DFT results

## S7 Ta2 Ti3 [P3m1], wavelength: 633, thickness: 10
r2SCAN+D4, for the best-conducting or the mean polarisation results
energy of the lowest plasmon for the best-conducting or the mean polarisation: 21.66 eV

## Y3Si2C2 [Cmmm]
r2SCAN, for the best-conducting or the mean polarisation results
energy of the lowest plasmon for the best-conducting or the mean polarisation: 14.11 eV

## Al5 Cu1 Li1 [P4/mmm]
r2SCAN, for the best-conducting or the mean polarisation results
energy of the lowest plasmon for the best-conducting or the mean polarisation: 15.18 eV

## Te1 Zr3 [I-4], wavelength: 633, thickness: 10
r2SCAN, for the best-conducting or the mean polarisation results
remark: above a zero of ε1 at 0.49 eV that is too damped to count
energy of the lowest plasmon for the best-conducting or the mean polarisation: 17.85 eV

## Hg3 Zr1 [Pm-3m]
r2SCAN, for the best-conducting or the mean polarisation results
energy of the lowest plasmon for the best-conducting or the mean polarisation: 11.78 eV

## B2 YCu, wavelength: 555, thickness: 10
PBEsol, for the best-conducting or the mean polarisation results
remark: above a zero of ε1 at 2.55 eV that is too damped to count
energy of the lowest plasmon for the best-conducting or the mean polarisation: 10.06 eV

## Ca2 Pd1 Sr1 [Cmcm], wavelength: 532, thickness: 10
PBEsol, for the best-conducting or the mean polarisation results
energy of the lowest plasmon for the best-conducting or the mean polarisation: 5.71 eV

## Pd1 Po2 [P-3m1], wavelength: 633, thickness: 10
PBE, for the best-conducting or the mean polarisation results
energy of the lowest plasmon for the best-conducting or the mean polarisation: 13.13 eV

## B2 N2 Tl1 [Pmc2₁]
r2SCAN+rVV10, for the best-conducting or the mean polarisation results
energy of the lowest plasmon for the best-conducting or the mean polarisation: 3.41 eV

## Ta2SiCS4 [P-3m1]
r2SCAN+rVV10, for the best-conducting or the mean polarisation results
energy of the lowest plasmon for the best-conducting or the mean polarisation: 1.59 eV

## Lu2 Ni2 Pb1 [Cmmm], wavelength: 633, thickness: 10
r2SCAN+rVV10, for the best-conducting or the mean polarisation results
energy of the lowest plasmon for the best-conducting or the mean polarisation: 14.38 eV

## K2 Pt1 Sr2 [R-3m]
r2SCAN+rVV10, for the best-conducting or the mean polarisation results
energy of the lowest plasmon for the best-conducting or the mean polarisation: 4.21 eV

## Li1 S6 Ta1 Ti2 [P-3m1]
r2SCAN+rVV10, for the best-conducting or the mean polarisation results
energy of the lowest plasmon for the best-conducting or the mean polarisation: 1.01 eV

## YTeSe [P4/nmm]
r2SCAN, for the best-conducting or the mean polarisation results
energy of the lowest plasmon for the best-conducting or the mean polarisation: 2.11 eV

## Hg1 Mg3 Sr1 [P4/nmm]
r2SCAN, for the best-conducting or the mean polarisation results
energy of the lowest plasmon for the best-conducting or the mean polarisation: 10.30 eV

## Ca2 Ru2 Si1 [Immm]
r2SCAN, for the best-conducting or the mean polarisation results
remark: above a zero of ε1 at 1.29 eV that is too damped to count
energy of the lowest plasmon for the best-conducting or the mean polarisation: 11.87 eV

## C2 Sc1 Ta1 [R-3m]
r2SCAN, for the best-conducting or the mean polarisation results
remark: above a zero of ε1 at 0.64 eV that is too damped to count
energy of the lowest plasmon for the best-conducting or the mean polarisation: 17.61 eV

## BaGa2Al2 [I4/mmm]
r2SCAN, for the best-conducting or the mean polarisation results
energy of the lowest plasmon for the best-conducting or the mean polarisation: 12.31 eV

## Li1 Pt2 Zr1 [Fm-3m]
r2SCAN, for the best-conducting or the mean polarisation results
remark: above a zero of ε1 at 2.43 eV that is too damped to count
energy of the lowest plasmon for the best-conducting or the mean polarisation: 12.70 eV

## α-NaHg
r2SCAN, for the best-conducting or the mean polarisation results
energy of the lowest plasmon for the best-conducting or the mean polarisation: 2.49 eV

## Al1 Ga1 Li1 [Cmmm]
r2SCAN, for the best-conducting or the mean polarisation results
energy of the lowest plasmon for the best-conducting or the mean polarisation: 14.06 eV

## Ca3 Pd1 [Cmcm]
r2SCAN, for the best-conducting or the mean polarisation results
energy of the lowest plasmon for the best-conducting or the mean polarisation: 9.30 eV

## Mo1 Si1 [P4/nmm], wavelength: 633, thickness: 10
PBEsol, for the best-conducting or the mean polarisation results
remark: above a zero of ε1 at 0.82 eV that is too damped to count
energy of the lowest plasmon for the best-conducting or the mean polarisation: 22.34 eV

## Ca1 In1 Tl2 [P4/mmm], wavelength: 633, thickness: 10
PBEsol, for the best-conducting or the mean polarisation results
energy of the lowest plasmon for the best-conducting or the mean polarisation: 10.31 eV

## In4 Li1 Pt4 [R-3m]
r2SCAN, for the best-conducting or the mean polarisation results
energy of the lowest plasmon for the best-conducting or the mean polarisation: 11.98 eV

## Al6 Sb1 Si4 [R-3c]
r2SCAN, for the best-conducting or the mean polarisation results
energy of the lowest plasmon for the best-conducting or the mean polarisation: 16.72 eV

## CaSn3 [Pm-3m]
r2SCAN, for the best-conducting or the mean polarisation results
energy of the lowest plasmon for the best-conducting or the mean polarisation: 13.42 eV

## C2 Ga2 Th1 [P-3m1]
r2SCAN, for the best-conducting or the mean polarisation results
energy of the lowest plasmon for the best-conducting or the mean polarisation: 1.53 eV

## Cs1 Se5 Y4 [P-6m2]
r2SCAN+rVV10, for the best-conducting or the mean polarisation results
remark: above a zero of ε1 at 0.43 eV that is too damped to count
energy of the lowest plasmon for the best-conducting or the mean polarisation: 2.23 eV

## B1 Ni4 Pd2 Sc2 [P4/mmm]
r2SCAN, for the best-conducting or the mean polarisation results
energy of the lowest plasmon for the best-conducting or the mean polarisation: 13.24 eV

## BaZnSb8 [P4/nmm], wavelength: 633, thickness: 10
PBEsol, for the best-conducting or the mean polarisation results
energy of the lowest plasmon for the best-conducting or the mean polarisation: 13.51 eV

## UB2C [R-3m], wavelength: 633, thickness: 10
r2SCAN, for the best-conducting or the mean polarisation results
remark: above a zero of ε1 at 0.21 eV that is too damped to count
energy of the lowest plasmon for the best-conducting or the mean polarisation: 18.37 eV